DFT results

Within HSE06-D3(BJ)//r²SCAN+rVV10, the reaction Hf(N2H4)* + N2H4(g) → Hf(N2H4)2* at a top Hf atom (originally bonded to 6 F) on HfF₄ (100) (lateral cell area of 1.52 nm²) (remark: not checked against measurements) is found to have an energy change on ligand uptake of -1.25 eV.
A surface Ge atom (bonded to H and 3 Ge; 1.6 Å below the adsorbate-free surface's top heavy atom) beside reacted SiH2Cl2 (split into Cl2H2OSi (with OH from the slab, with no bond to the surface) and H (on Ge)) on OH/H-terminated Ge(100)-(2×1) (one of each per dimer, all OH on the same side of the dimer row) (adsorbed at an areal density of 0.78/nm²) was studied in PBEsol ΔSCF on r²SCAN+rVV10 geometries (remark: its lab check passed, but had no case like this; a 3p hole stands in for the 3d one; other products may be lower), where its Ge 3d5/2 binding energy (referenced to the vacuum level of the adsorbate-free surface, calibrated to one measured line) equals 33.97 eV and its ΔBE(Ge 3d5/2) vs. the substrate peak equals 0.10 eV.
Ni diffusion via vacancies in HfC (Fm-3m) (C-site species + V_C pair, chemical-potential range cut off by elemental precipitation or spontaneous vacancies, stability against other compounds not imposed) was studied in optB86b-vdW on r²SCAN geometries (remark: the same calculation in r2SCAN missed its lab check; diffusion in real samples may be far faster), where its Hf-rich activation energy for diffusion via equilibrium vacancies equals 2.97 eV and its C-rich activation energy for diffusion via equilibrium vacancies equals 4.39 eV.
the aqueous oxidation of the Si-H bond of SiF3-H by H2O2 with HCl (3 further explicit waters, etchant at 1 mol/L, its parts already together, multistep oxidation) was studied in r²SCAN-D4/SMD//B3LYP-D4 (remark: this method missed its lab check), where its ΔG(separated reactants → reactant complex) at 25 °C equals 28.3 kJ/mol, its G(adduct intermediate) − G(separated reactants) at 25 °C equals 33.5 kJ/mol, its Gibbs energy of the second transition state relative to the separated reactants (Si-O forms, H-O forms, Si-H breaks, O-O breaks and H transfer, 25 °C) equals 44.8 kJ/mol and its ΔG(separated reactants → product complex) at 25 °C equals -434.5 kJ/mol.
wurtzite ZnO with Na on 4.17% of the cation sites and Ga on 4.17% of the cation sites (stress-free, one quasi-random Zn44Na2Ga2O48 cell, uniform polarization reversal through the layered hexagonal structure) was studied in DFT (LDA) (remark: the same calculation in r2SCAN+rVV10 missed its lab check; real films switch at far lower fields), where its intrinsic coercive field for forward switching, from the steepest slope of the energy path equals 19.1 MV/cm and its intrinsic coercive field from the maximum slope of the switching path, backward equals 18.7 MV/cm.
the aqueous cleavage of the Si-Ge bond of SiH2-Ge on an edge of a ten-atom cage cut from silicon and capped with H, as on a (100) face, with Si elsewhere (a cluster model of SiGe) by HF (3 additional explicit water molecules, 1 M etchant, associative mechanism) was studied in ωB97M-V/SMD//B3LYP-D4 (remark: this method missed its lab check), where its ΔG(separated reactants → reactant complex) at 25 °C equals 27.3 kJ/mol, its ΔG‡(TS1) vs. separated reactants (Si–F formation + H transfer, 25 °C) equals 76.1 kJ/mol, its relative Gibbs energy of intermediate 1 (adduct, 25 °C, separated reactants = 0) equals 73.1 kJ/mol, its relative free energy of the bond-cleaved second intermediate bearing a new group on its center (25 °C, sum of isolated reactants set to zero) equals 77.4 kJ/mol, its Gibbs energy ΔG of transition state 3 (involving 2 hydrogen transfers) at 25 °C referenced to the reactants at infinite separation equals 77.7 kJ/mol and its ΔG(separated reactants → product complex) at 25 °C equals -20.0 kJ/mol.
the reaction AlCpCl2* → AlCpCl* + Cl* on Al-terminated NiAl(100) was studied in rev-vdW-DF2 (remark: this method puts whole depositions too far uphill; an adsorbate's ring lies on the surface, and has nearly left its metal), where its surface reaction energy ΔE, each adsorbate in its own cell equals -0.22 eV.
Within DFT (LDA), Gd-doped tetragonal (P42/nmc) Hf₀.₇₅Zr₀.₂₅O₂ with Gd on 12.5% of cation sites and compensating vacancies on 3.12% of O sites (σ = 0, single SQS configuration, Hf₂₁Zr₇Gd₄O₆₂) (remark: not checked against measurements; the cell is held, and may deform if free; nearer to cubic than to tetragonal) is found to have an orientationally averaged ε∞ of 5.19.
An O atom (bonded to 5 In at 2.12 to 2.62 Å) in a-InZnO (In:Zn = 5:1) (quenched sample no. 4, free of defects) was studied in HSE06 on r²SCAN geometries (remark: such values missed their lab check; a learned potential made the glass), where its NQCC C_Q for ¹⁷O equals 3.90 MHz.
The (As_Si + Sc_Si) complex in 4H-SiC (P6₃mc) (Si(h) and Si(k) sites, total magnetization 1 μ_B (q = +1) and 0 μ_B (q = 0)) was studied in DFT (r2SCAN) (remark: one charge would lose its carrier to a band; such energies were too low in their lab check), where its vertical PL energy, conduction band electron captured by the defect at q = +1 equals 2.32 eV and its vertical optical ionization energy, hole to the valence band, initial charge state +1 equals 0.29 eV.
The (Al_Si + Te_Si) complex in c-Si (charge 0, spin 1/2, about C3v symmetry, nucleus: Si with 4 Si at 2.35 to 2.36 Å, 3.64 Å from the atom with the most spin, mean of 6 alike) was studied in r²SCAN on HSE06 geometries (remark: the cell is far too small for this state; the isotropic part lacks core polarization), where its ²⁹Si Fermi contact term equals -11.0 MHz and its ²⁹Si dipolar hyperfine coupling T (A∥ = a_iso + 2T) equals -0.55 MHz.
Within DD-RSH-CAM, Bi on Nb's site in ferroelectric LiNbO3 (R3c) (remark: the carriers may be the host's own; a charge may not be stable) is found to have an upper limit of the stable charge-state range of 4 e.
Mn on Ga's site next to interstitial F in wurtzite GaN (P63mc) (charge +1, spin 1, about Cs symmetry, nucleus: F with 1 Mn at 1.85 Å and 2 Ga at 2.03 Å, part of the defect, 1.85 Å from the atom with the most spin) was studied in PBEsol on HSE06 geometries (remark: may be spin-contaminated), where its Voronoi spin population of the atom equals 0.007 electrons.
The reaction Si-O + CH3OH → Si-OCH3 + H-O of one molecule with one Si-O bond in OSG network (SiCOH) of composition Si₃₀C₁₀O₅₅H₃₀ with a third as many CH3 groups as silicon atoms (one representative site, d(Si–O) = 1.64 Å, ∠Si–O–Si = 132°, attacked Si bound to 3 O + 1 C, leaving O to 2 Si) was studied in r²SCAN+rVV10 (remark: barely checked against measurements; the glass is a bond-switching model; probably about 0.2 eV too low, to judge by coupled cluster on molecules), where its TS energy (relative to the isolated molecule and bare glass) equals 1.18 eV and its activation energy Ea from the lowest-energy pre-reaction state at the bond equals 1.66 eV.
the C_Si defect near the polar-face SiO₂/4H-SiC interface (1.3 Å into amorphous SiO₂ from interface 2 (C face, (000-1), of 4H-SiC), site bonded to 4 O) was studied in HISS (remark: one site in one model; includes a wider rearrangement of the stack; involves a charge that breaks a bond of the interface's own; the same calculation in HSE06 missed its lab check), where its trap energy ET − EV for the 0/-2 transition, with EV of 4H-SiC equals 2.88 eV.
a shorted capacitor of polar (Pca21) Hf0.5Zr0.5O2 (001) between RuAl(110) electrodes (8 cation planes thick, ordered alloy, CsCl-type RuAl strained to fit the film, abrupt single-domain model, polarization counted from cubic fluorite, with 1/2 F added for each outermost cation at its top interface, at the bottom electrode) was studied in PBEsol with a finer k-mesh on r²SCAN+rVV10 geometries (remark: the same calculation in r2SCAN+rVV10 missed its lab check; includes any change in the interface's bonding), where its electron barrier change ΔΦn upon polarization switching (away from the electrode minus toward it) equals -0.03 eV.